DFT results

Compound	Space group	Case	Method	Volume per atom [A^3/atom]
NaCsGeCl6	F-43m, no. 216	ε_biax = +1.6% in the (110) plane	DFT (PBEsol)	29.8
TlInSeTe	Ima2, no. 46	-	DFT (PBE)	32.6